First-principles data

Calculations on a neutral F vacancy defect (4-fold site) in KLi2F3 (space group I4/mmm, tetragonal) (54-atom cell, from the pure elements) with PBEsol yield an energy of formation of 6.60 eV.
Calculations on a (101)-oriented surface of Co2TlSe2 (space group I4/mmm, tetragonal) (3.6 Å film) with PBEsol+SOC yield a calculated energy band gap of 0.00 eV.
With GAM, we obtain for a (100)-oriented surface of Hf5C4N (space group C2/m, monoclinic) (14.1 Å film) a WF of 4.01 eV.
With HISS, we obtain for a (100)-oriented surface of Pt2ZnGa2 (space group P4/mbm, tetragonal) (10.4 Å film) (remark: doubtful: it includes the strain energy of another functional's geometry) a surface energy γ of 1.75 J/m2.
With PBEsol, we obtain for Cd-site Ca in cinnabar CdTe (space group P3_121, trigonal) (1 in 12) a ΔE_sub of -2.17 eV.
Calculations on a (110)-oriented surface of MoNi2Cu (space group P4/mmm, tetragonal) (3.7 Å film) with r2SCAN yield a N(E) within ~0.2 eV of E_F of 1.283 states/eV per atom.
Calculations on BaMgSi (space group Pnma, orthorhombic) with PBEsol yield a formation energy per atom of -0.38 eV/atom.
With TM, we obtain for Al-site Mn in B2 RuAl (space group Pm-3m, cubic) (1 in 16) a ΔE_sub of 0.88 eV.